Computed values

We ran r²SCAN on S on As's site at the Al core of the 30° Shockley partial in AlAs in F-43m (Burgers vector 1/6⟨112⟩, line along ⟨110⟩, glide plane (111), core structure: glide set, with its core atoms paired along the line, one defect per 16.1 Å of line) (remark: this method missed its lab check in Si; includes the potential of a charged line, which depends on the cell) and found that its defect–dislocation binding energy at EF = EV + 0.69 eV, positive for attraction is 0.53 eV and its defect–dislocation binding energy at EF = EV + 1.4 eV, positive for attraction is 0.53 eV.
We ran HSE06 on r2SCAN geometries on Mo interstitial at the vacancy-type Frank partial in silicon (Si) in Fd-3m (Burgers vector 1/3⟨111⟩, line along ⟨110⟩, fault plane (111), core structure: 5/7 ring, with every atom fourfold, one defect per 15.4 Å of line) (remark: the same calculation in r2SCAN missed its lab check) and found that its defect–dislocation binding energy at EF = EV + 0.17 eV, positive for attraction is 1.24 eV and its defect–dislocation binding energy at EF = EV + 0.92 eV, positive for attraction is 1.14 eV.
We ran dielectric-dependent r2SCAN hybrid on r2SCAN geometries on molybdenum replacing silicon at the carbon-core 90° Shockley partial basal dislocation in silicon carbide (SiC) in P63mc (4H polytype, Burgers vector 1/3⟨1-100⟩, line along ⟨11-20⟩, glide plane (0001), core structure: glide set, with the single-period reconstruction, one defect per 12.3 Å of line) (remark: the same calculation in r2SCAN missed its lab check in Si; the clean core has a lower form, which was corrected for) and found that its Eb to the dislocation (q = 0, Eb > 0 attractive) is 1.89 eV.
We ran r²SCAN on Y substituting for Al at an undissociated basal screw dislocation in aluminum nitride (AlN) in P63mc (Burgers vector 1/3⟨11-20⟩, line along ⟨11-20⟩, core structure: shuffle set, in the middle of a six-membered ring, one defect per 12.4 Å of line) (remark: this method missed its lab check in Si) and found that its defect–dislocation binding energy at EF = EV + 0.28 eV, positive for attraction is 2.10 eV and its defect–dislocation binding energy at EF = EV + 4.6 eV, positive for attraction is 2.10 eV.